When Pd substituting for Pt (Pd_Pt) (10-fold site) in Pt2ScY in P21/m, monoclinic (site fraction 1/16) is calculated with r2SCAN meta-GGA, the lattice constant a is 5.741 Å, the lattice constant b is 4.534 Å, the lattice constant c is 6.544 Å, the mean distance from the doped site to its 10 nearest neighbours is 2.959 Å and the change in volume per atom is -0.058 %.

We ran DFT (PBEsol) on the (100) face of Pd2PuSi2 in I4/mmm, tetragonal (slab thickness = 4.0 Å) (remark: not the ground state) and found that its density of states within about 0.2 eV of the Fermi level is 1.970 states/eV per atom, its spin polarisation near the Fermi level is 63.97 % and its largest spin moment on one atom is 5.239 μB.

We ran r2SCAN meta-GGA on a neutral Al-site vacancy (V_Al) (site 2 of 2) in Al3Pt12Ta in P4/mmm, tetragonal (32-site supercell, all Δμ = 0 relative to the elemental phases) and found that its defect formation energy is 3.4 eV.

We ran rMS-RPBEl on the (001) face of AgHfSc in Pnma, orthorhombic (slab thickness = 12.0 Å) and found that its work function is 3.6 eV.

When GaAlBAs3 in Imm2 is calculated with r2SCAN meta-GGA, the calculated smallest direct gap is 0.998 eV.

When a sheet of OsKOBr4 in C2/m, monoclinic (2 monolayers) is calculated with DFT-LDA (remark: doubtful), the density of states within about 0.2 eV of the Fermi level is 1.043 states/eV per atom and the largest spin moment on one atom is 0.000 μB.

We ran r2SCAN meta-GGA on the (100) face of FeYB in P4/nmm, tetragonal (slab thickness = 12.3 Å) (remark: doubtful) and found that its net moment is 0.3 μB/atom.

We ran r2SCAN+SOC on CuRh2Zr in P4/mmm, tetragonal and found that its density of states within about 0.4 eV of the Fermi level is 0.787 states/eV per atom.